Simulation summary

otherwise clean AlSb(110) surface, reaction H* → H(g) (desorption of a radical) at a surface Al atom, a neighbouring Sb bears nothing, 1.61 nm² cell by HSE06-D3(BJ)//r2SCAN+rVV10 (remark: not checked against measurements) -> desorption energy, ΔE_des 1.82 eV
otherwise clean GaP(110), reaction C2H5* → C2H5(g) (desorption of a radical) at a surface Ga atom, a neighbouring P bears nothing, 1.25 nm² cell by RPBE//r2SCAN+rVV10 (remark: not checked against measurements) -> desorption energy, ΔE_des 0.62 eV
otherwise clean GaAs(110) surface, reaction Cl* → Cl(g) (desorption of a radical) at a surface Ga atom, a neighbouring As bears nothing, 1.35 nm² cell by rev-vdW-DF2//r2SCAN+rVV10 (remark: not checked against measurements) -> desorption energy, ΔE_des 2.72 eV